First-principles data

free-standing (001) slab of polar orthorhombic (Pca21) ZrO2 with 6 cation layers, polar axis: c, biaxial strain: -1.5%, adsorbates: none, face labels: by as-cut polarization
functional: r²SCAN+rVV10
remark: not checked against measurements; the film left that phase as it relaxed, and what it became depends on the search
mean nearest-neighbor cation–anion distance in cation layer 1 from the polarization's positive face: 2.054 angstrom
mean nearest-neighbor cation–anion distance in cation layer 2 from the polarization's positive face: 2.115 angstrom
mean nearest-neighbor cation–anion distance in cation layer 3 from the polarization's positive face: 2.136 angstrom
mean nearest-neighbor cation–anion distance in cation layer 4 from the polarization's positive face: 2.136 angstrom
mean nearest-neighbor cation–anion distance in cation layer 5 from the polarization's positive face: 2.115 angstrom
mean nearest-neighbor cation–anion distance in cation layer 6 from the polarization's positive face: 2.054 angstrom

M-phase (P21/c) HfO2 (111) film with 4 layers of metal ions and vacuum on both sides, unpassivated
functional: r²SCAN+rVV10
remark: not checked against measurements
average nearest-neighbour bond length in cation plane 1 counted inwards from the surface (mean of upper and lower faces): 2.101 angstrom
average nearest-neighbour bond length in cation plane 2 counted inwards from the surface (mean of upper and lower faces): 2.121 angstrom

β-Ga2O3 film (C2/m phase, (001) orientation, free-standing, 6 cation layers), indexed on a 12.2 × 3.0 × 5.8 Å cell, 2×1 cell, with 1 × (3 O replaced by 2 N) on each face per 37 Å² cell
functional: r²SCAN+rVV10
remark: not checked against measurements
average nearest-neighbour bond length in cation plane 1 counted inwards from the surface (mean of upper and lower faces): 1.890 angstrom
average nearest-neighbour bond length in cation plane 2 counted inwards from the surface (mean of upper and lower faces): 1.933 angstrom
average nearest-neighbour bond length in cation plane 3 counted inwards from the surface (mean of upper and lower faces): 1.933 angstrom

a free-standing (111) film of 3 cation layers cut from non-polar orthorhombic (Pbcn) Hf0.5Zr0.5O2, indexed on a 4.9 × 5.7 × 5.2 Å cell, Hf and Zr in alternate planes, bare
functional: r²SCAN+rVV10
remark: not checked against measurements; it may have no barrier to the lower form; only metastable
average bond length in cation layer 1 from the surface with the higher vacuum level: 2.050 angstrom
average bond length in cation layer 2 from the surface with the higher vacuum level: 2.086 angstrom
average bond length in cation layer 3 from the surface with the higher vacuum level: 2.055 angstrom